Calculated properties

At the DFT (PBEsol) level, cubic perovskite potassium manganese chloride (-2% isotropic strain within the (111) plane) (remark: doubtful) shows a hole mass (harmonic mean over directions) of 0.956 m_e.
According to MACE-MPA-0 (machine-learned potential), Sr7Bi3O2 (I4/mmm, no. 139) has a bulk modulus of 36 GPa.
According to EAM (force field), Fe3Ni (R-3m, no. 166) has a bulk modulus of 162 GPa.
At the PET-OMat-S (machine-learned potential) level, Hf2FeSi2 (C2/m) shows a formation energy of -0.80 eV per atom.
At the DFT (r2SCAN) level, In6AlSb7 (R3m) (+2% uniaxial strain along [0001]) shows a volume of 34.8 Å³ per atom.
At the DFT (PBEsol) level, Tl3Bi3Te5Se (Cm) (remark: without LO-TO splitting) shows a highest zone-center phonon of 123 cm⁻¹.
According to PET-OMat-S (machine-learned potential), BaAg2GeS3Se (P21, no. 4) has a volume of 25.6 Å³ per atom.
According to OFR2, USn (R-3m, no. 166) has a computed band gap of 0.00 eV.
According to DFT (r2SCAN), BaCoSn3 (I4mm) has a volume of 25.3 Å³ per atom.
According to rMS-RPBEl, AgMnTe2 (Cm, no. 8) has a magnetic moment of 0.00 μB per atom.
According to PET-MAD-S 1.6 (machine-learned potential), In3BAs2Sb2 (Pmm2, no. 25) (remark: without LO-TO splitting) has a highest zone-center phonon of 485 cm⁻¹.
According to MACE-MPA-0 (machine-learned potential), Sn7S5Se2 (C2/m, no. 12) has a formation energy of -0.41 eV per atom.
At the hybrid DFT (HSE06) level, CrPt2Al4 (R-3m, no. 166) shows a volume of 15.3 Å³ per atom.
At the DFT (r2SCAN) level, ordered Zr3Mo0.5W0.5N6 (Cm, no. 8) ([010] axis strained uniaxially by +0.5%) shows an energy relative to the unstrained cell of 0.276 meV/atom and a uniaxial stress, positive in tension of 1.669 GPa.
According to WC, RhGe2 (Fm-3m, no. 225) has a density of states within about 0.2 eV of the Fermi level of 0.420 states/eV per atom and a mean Fermi velocity of 7.419 10⁵ m/s.
According to DFT (r2SCAN), Sr3Al3Si2SbO14 (P321, no. 150) (+0.75% isotropic strain within the (0001) plane) has a volume of 12.9 Å³ per atom.